{"compound": "CsPbBrCl2", "space_group": "P4/mbm", "method": "r²SCAN shifted to the HSE06 gap + SOC", "refractive index for 589 nm light polarised normal to the c axis": 2.08, "refractive index along the c axis at 589 nm": 2.43}
{"compound": "YAu4Sn", "space_group": "P6/mmm, hexagonal", "method": "r²SCAN", "L*": 88, "a* coordinate in CIELAB color space": 1, "b*": 4, "C*ab": 4}
{"compound": "BeIBr", "space_group": "Ima2, orthorhombic", "method": "r²SCAN+rVV10", "electron effective mass me* along the b direction [m_0]": 0.64, "electron effective mass along a [m_0]": 0.68, "me* along c [m_0]": 0.86}
{"compound": "C17H15BrN2O3", "space_group": "P-1, triclinic", "method": "r²SCAN+rVV10", "cell volume per atom [Å^3/atom]": 10.2}
{"compound": "PdF2-type zinc fluoride", "method": "r²SCAN", "bulk modulus [GPa]": 132, "lab value": "ZnF2 (P42/mnm): bulk modulus 105.2 GPa (adiabatic)"}
{"compound": "Cs2NiTe2", "space_group": "Immm", "method": "r²SCAN+rVV10", "hole effective mass along the b axis [m_0]": 1.4, "effective mass of holes in the a direction [m_0]": 1.6, "hole effective mass along c [m_0]": 5.5}
{"compound": "TaNb6W5", "space_group": "Immm, orthorhombic", "method": "r²SCAN", "worst-axis resistivity scaling figure of merit ρ0 × λ [×10⁻¹⁶ Ω m²]": 7.81}
{"compound": "Tl2CaHfO6", "space_group": "R3, rhombohedral", "method": "r²SCAN", "cell volume per atom [Å^3/atom]": 14.0}
{"compound": "NaCuMg2F8", "space_group": "Cmmm, orthorhombic", "method": "r²SCAN shifted to the HSE06 gap", "static refractive index n(0)": 1.53, "high-frequency dielectric constant": 2.33, "refractive index n (λ = 589 nm)": 1.56, "long-wavelength birefringence": 0.002, "optical birefringence at 589 nm": 0.008, "νd": 17}
{"compound": "Ca2LaBi5", "space_group": "I4/mmm", "method": "r²SCAN+rVV10", "λ at the reflectance dip [nm]": 510, "R at the reflectance dip [%]": 48}
{"compound": "BaTmAgSe3", "space_group": "Cmcm", "method": "HSE", "remark": "4f levels left out", "calculated direct band gap [eV]": 2.37}
{"compound": "Na3Ag3CdCl8", "space_group": "R-3m, rhombohedral", "method": "r²SCAN shifted to the HSE06 gap", "static refractive index n(0)": 1.77, "high-frequency dielectric constant": 3.14, "refractive index n (λ = 589 nm)": 1.80, "long-wavelength birefringence": 0.007, "optical birefringence at 589 nm": 0.007, "νd": 39}